First-principles data

* W substituting for Al at the Σ3 (111)[1-10] symmetric tilt grain boundary in CsCl-type NiAl, substituting on the most open Al site, one solute atom per 0.57 nm²: r2SCAN (remark: not checked against measurements) E$_{seg}$ vs. substitutional solute in bulk NiAl (E$_{seg}$ < 0: segregation favored) -0.71 eV